Simulation summary

Ti3VO8 in Cm by PBE => shortest distance from V to its first shell of neighbours 1.666 Å, longest distance from V to its first shell of neighbours 1.666 Å
Pb$_{4}$MgS$_{4}$Se in Cm, #8 by PET-OMat-S (machine-learned potential) => energy of formation -0.68 eV/atom